DFT results

1. SrYBS4 [P21/m], (001) surface, ending in Sr over S: r2SCAN surface energy 0.52 J/m2
2. Al2O3 [C2/m], Ni migration by the interstitial mechanism, θ-phase, charge 0: HSE06 migration barrier (along [0 1 0]) 0.48 eV
3. nickel uranium selenide (NiUSe<sub>3</sub>) [Pnma], (010) slab, terminated by a half-occupied layer of Ni over Se: r2SCAN moment within spheres of topmost atoms (U) 2.01 μB
4. cubic Y<sub>2</sub>O<sub>3</sub>, F<sub>O</sub>–N<sub>O</sub> pair: PBE0 (remark: F_O–N_O(+5) may not be converged) binding energy (positive if they attract) (F_O(+1) + N_O(+4) → F_O–N_O(+5)) -1.12 eV
5. EuCo2Al9 [P6/mmm], Al migration by the interstitial mechanism, path: the easiest: r2SCAN on a learned potential's paths migration barrier 0.51 eV
6. iridium tungsten telluride (IrWTe<sub>4</sub>) [Cm]: r2SCAN+rVV10 net moment 0.00 μB/atom
7. ZrP2O7 [Pnnm], C on O's site, site 2c at 0 0.5 0: r2SCAN with HSE06 band edges (remark: further charges may be stable; The perfect crystal gains by a distortion that a defect or a carrier set off in another calculation, so it is probably unstable at 0 K, and these numbers are for the undistorted form) transition level above valence band (+2/0) 2.21 eV, transition level below conduction band (+2/0) 3.86 eV, transition level above valence band (0/-1) 3.77 eV, transition level below conduction band (0/-1) 2.31 eV, transition level above valence band (-1/-2) 5.00 eV, transition level below conduction band (-1/-2) 1.07 eV
8. majindeite (Mg<sub>2</sub>Mo<sub>3</sub>O<sub>8</sub>): r2SCAN+U nearest neighbours (Mo–O) 1.95 Å, nearest neighbours (Mg–O) 1.96 Å